At the r2SCAN+U level, CsCoFeO4 in R3 shows a crystallographic density Dx of 3.75 g/cm^3 and an E_hull (compound itself excluded from the hull) of 67 meV per atom.
At the r2SCAN meta-GGA level, sodium chromium sulfide (Na₂CrS₂) in Cmc2₁ shows a crystallographic density Dx of 2.60 g/cm^3, an E_hull (compound itself excluded from the hull) of 90 meV per atom and an energy of cohesion of 3.41 eV/atom.
At the r2SCAN meta-GGA level, Cu2 Se3 Si1 in Cc shows a crystallographic density Dx of 5.26 g/cm^3, an E_hull (compound itself excluded from the hull) of 17 meV per atom and an energy of cohesion of 3.70 eV/atom. As measured, it has a density of 5.15 g/cm³ (β, monoclinic).
According to r2SCAN+rVV10, rubidium calcium bromide (Rb₄CaBr₆) in R3̄c has a crystallographic density Dx of 3.56 g/cm^3, an E_hull (compound itself excluded from the hull) of -9 meV per atom and an energy of cohesion of 3.41 eV/atom.
At the r2SCAN+U+rVV10 level, manganese ruthenium bromide (MnRuBr₅) in C2/m shows a crystallographic density Dx of 4.90 g/cm^3 and an E_hull (compound itself excluded from the hull) of 22 meV per atom.
At the DFT (PBE) level, lithium manganese oxide (Li₁₀Mn₂O₇) in C2 shows a crystallographic density Dx of 2.67 g/cm^3 and an energy of cohesion of 4.12 eV/atom.
According to r2SCAN meta-GGA, HgMnSnSe4 in P222 has a crystallographic density Dx of 5.73 g/cm^3, an E_hull (compound itself excluded from the hull) of 27 meV per atom and an energy of cohesion of 2.94 eV/atom.
At the r2SCAN+rVV10 level, Cl7 H4 O2 P3 in P1 shows a crystallographic density Dx of 1.82 g/cm^3, an E_hull (compound itself excluded from the hull) of 86 meV per atom and an energy of cohesion of 3.04 eV/atom.
At the r2SCAN meta-GGA level, LaRhPtAl intermetallic in Cmcm shows a crystallographic density Dx of 9.51 g/cm^3, an energy of cohesion of 5.78 eV/atom and a N(EF) of 0.434 per eV per atom.
According to r2SCAN meta-GGA, Ho5In3 in I4/mcm has a crystallographic density Dx of 8.83 g/cm^3, an E_hull (compound itself excluded from the hull) of 2 meV per atom and a N(EF) of 0.70 per eV per atom.
According to r2SCAN meta-GGA, Ba2MgSb2 in Pmmn has a crystallographic density Dx of 4.67 g/cm^3, an E_hull (compound itself excluded from the hull) of 43 meV per atom and an energy of cohesion of 3.30 eV/atom.
According to r2SCAN+D4, Ag1 P1 S3 in C2/m has a crystallographic density Dx of 3.33 g/cm^3 and an E_hull (compound itself excluded from the hull) of 53 meV per atom.
According to r2SCAN+U, magnesium vanadium oxide (MgV₆O₇) in R3m has a crystallographic density Dx of 5.26 g/cm^3 and an E_hull (compound itself excluded from the hull) of 74 meV per atom.
According to r2SCAN+rVV10, cesium ruthenium chloride (Cs₃Ru₂Cl₉) in P6₃/mmc has a crystallographic density Dx of 3.95 g/cm^3, an E_hull (compound itself excluded from the hull) of -11 meV per atom and an energy of cohesion of 3.54 eV/atom.
At the r2SCAN+U level, BaFeO2 in Fmm2 shows a crystallographic density Dx of 5.58 g/cm^3 and an E_hull (compound itself excluded from the hull) of 52 meV per atom.
According to r2SCAN meta-GGA, manganese germanide (Mn₂Ge) in P6̄2m has a crystallographic density Dx of 7.16 g/cm^3, an E_hull (compound itself excluded from the hull) of 4 meV per atom, an energy of cohesion of 3.62 eV/atom and a N(EF) of 0.44 per eV per atom.
At the r2SCAN meta-GGA level, lanthanum iron cobalt silicide (LaFeCoSi₂) in I4̄m2 shows a crystallographic density Dx of 6.28 g/cm^3, an energy of cohesion of 5.09 eV/atom and a N(EF) of 0.651 per eV per atom.
At the r2SCAN meta-GGA level, gadolinium uranium oxide (Gd₂UO₅) in R3̄m shows a crystallographic density Dx of 9.38 g/cm^3 and an energy of cohesion of 7.13 eV/atom.
At the DFT (PBE) level, Heusler Ni₂FeSn shows a crystallographic density Dx of 8.93 g/cm^3, an E_hull (compound itself excluded from the hull) of 124 meV per atom, an energy of cohesion of 4.45 eV/atom and a N(EF) of 0.67 per eV per atom.
According to DFT (PBE), DyAu₆In intermetallic in Pmmn has a crystallographic density Dx of 15.45 g/cm^3, an E_hull (compound itself excluded from the hull) of 19 meV per atom and a N(EF) of 0.41 per eV per atom.
At the r2SCAN+rVV10 level, H1 La1 O2 in P2₁ shows a crystallographic density Dx of 5.45 g/cm^3, an E_hull (compound itself excluded from the hull) of -23 meV per atom and an energy of cohesion of 5.89 eV/atom. Experimentally, H1 La1 O2 (monoclinic, P21/m) has a density of 5360 kg/m³.
According to r2SCAN meta-GGA, silver manganese oxide (Ag₂MnO₂) in R3̄m has a crystallographic density Dx of 7.63 g/cm^3, an E_hull (compound itself excluded from the hull) of 52 meV per atom, an energy of cohesion of 4.08 eV/atom and a N(EF) of 0.31 per eV per atom.
According to r2SCAN meta-GGA, sodium silver bismuth sulfide (NaAgBi₂S₄) in P2/m has a crystallographic density Dx of 6.11 g/cm^3, an E_hull (compound itself excluded from the hull) of 10 meV per atom and an energy of cohesion of 3.13 eV/atom.
At the DFT (PBE) level, Li₃Ga intermetallic in Fm3̄m shows a crystallographic density Dx of 2.34 g/cm^3, an E_hull (compound itself excluded from the hull) of 16 meV per atom, an energy of cohesion of 2.08 eV/atom and a N(EF) of 0.39 per eV per atom.